Calculated properties

orthorhombic Ca3Sn2O7 (space group Cmc21) | r2SCAN | EFG tensor eigenvalue V_zz for Sn: -5.53 ×10²¹ V/m² | η of the EFG at Sn: 0.07
LaNi2 (space group I41/amd) | r2SCAN | elastic shear modulus: 22.3 GPa | Young's modulus: 61.9 GPa | transverse contraction ratio: 0.39 | crystal density: 7.46 g/cm3 | bulk modulus under hydrostatic loading: 90.3 GPa | universal anisotropic index: 0.26
orthorhombic CaAg2Sn3 (space group Immm) | r2SCAN | average Ca Bader charge: 1.39 e | average Ag Bader charge: -0.54 e | average Sn Bader charge: -0.11 e
YRh2Al2 (space group P4/nmm) | r2SCAN | mean Bader basin volume V_Bader of Y: 15.5 Å³ | mean Bader basin volume V_Bader of Rh: 28.7 Å³ | mean Bader basin volume V_Bader of Al: 7.8 Å³